Computed values

When ZrAuGaSn [Pmmm] is calculated with r2SCAN, the 450 nm reflectance is 58 %, the 550 nm reflectance is 56 %, the 633 nm reflectance is 52 % and the 650 nm reflectance is 52 %.
We ran r2SCAN on Ti$_{3}$MnPt$_{12}$ [P4/mmm] and found that its electric field gradient (EFG) V$_{zz}$ at manganese nuclei is 1.00 ×10²¹ V/m², its asymmetry parameter of the electric field gradient at Mn is 0.08, its magnitude of C$_{Q}$(Mn) is 7.95 MHz and its frequency of the uppermost Mn NQR line is 2.38 MHz.
When HfTi$_{5}$Zn$_{4}$ [P4/mmm] is calculated with r2SCAN, the interband part of Im ε(ω) at a photon energy of 3 eV is 11 and the interband part of Im ε(ω) at a photon energy of 5 eV is 5.8.
We ran r2SCAN on Nb$_{3}$V$_{2}$B$_{6}$ [Cmmm] and found that its NN B–B separation is 1.81 Å, its minimum vanadium–boron bond distance d$_{min}$ is 2.30 Å and its minimum niobium–boron bond distance d$_{min}$ is 2.36 Å.
When CeRhSiH [P4/nmm] is calculated with HSE06, the theoretical band gap E$_{g}$ is 0.00 eV.
We ran r2SCAN+rVV10 on Cs$_{2}$MgZnAs$_{2}$ [Ibam] and found that its theoretical band gap E$_{g}$ is 0.92 eV.
When Rb$_{3}$K$_{3}$CrBr$_{8}$ [C2/m] is calculated with r2SCAN+U+rVV10, the CBM effective mass is 9.40 m₀.
When InNbOCl$_{4}$ [C2] is calculated with r2SCAN+rVV10 shifted to the HSE06 gap, the theoretical absorption onset energy minus bandgap is 0.34 eV, the E$_{onset}$ (direct absorption, α = 10/μm) is 2.28 eV, the α$_{direct}$ at λ = 589 nm is 0.00 per μm and the ideal PCE at 0.5 μm absorber thickness (direct transitions only) is 15.7 %.